First-principles data

1. hexagonal PbAgLa (P63mc, No. 186): DFT-r2SCAN optical absorption per unit volume of a small spherical particle in water between 400 and 700 nm 15 μm²/μm³, optical absorption per unit volume of a small spherical particle in water between 700 and 1350 nm 2.6 μm²/μm³
2. hexagonal AlPt3Y2 (P63/mmc, No. 194): DFT-r2SCAN optical absorption per unit volume of a small spherical particle in water between 400 and 700 nm 16 μm²/μm³, optical absorption per unit volume of a small spherical particle in water between 700 and 1350 nm 4.5 μm²/μm³
3. orthorhombic IrZrY (Pnma, No. 62): DFT-r2SCAN optical absorption per unit volume of a small spherical particle in water between 400 and 700 nm 14 μm²/μm³, optical absorption per unit volume of a small spherical particle in water between 700 and 1350 nm 6.8 μm²/μm³
4. rhombohedral Sn2Rh7La3 (R-3m, No. 166): DFT-r2SCAN optical absorption per unit volume of a small spherical particle in water between 400 and 700 nm 15 μm²/μm³, optical absorption per unit volume of a small spherical particle in water between 700 and 1350 nm 3.4 μm²/μm³
5. orthorhombic In3Mg2Li (Cmmm, No. 65): DFT-r2SCAN optical absorption per unit volume of a small spherical particle in water between 400 and 700 nm 9.8 μm²/μm³, optical absorption per unit volume of a small spherical particle in water between 700 and 1350 nm 2.7 μm²/μm³
6. hexagonal ZnMg3Ca2 (P63/mmc, No. 194): DFT-r2SCAN optical absorption per unit volume of a small spherical particle in water between 400 and 700 nm 25 μm²/μm³, optical absorption per unit volume of a small spherical particle in water between 700 and 1350 nm 3.1 μm²/μm³
7. tetragonal Rh2NbTa (P4/mmm, No. 123): DFT-r2SCAN optical absorption per unit volume of a small spherical particle in water between 400 and 700 nm 10 μm²/μm³, optical absorption per unit volume of a small spherical particle in water between 700 and 1350 nm 5.7 μm²/μm³
8. CaPd2Ga (R-3m): DFT-r2SCAN optical absorption per unit volume of a small spherical particle in water between 400 and 700 nm 30 μm²/μm³, optical absorption per unit volume of a small spherical particle in water between 700 and 1350 nm 8.6 μm²/μm³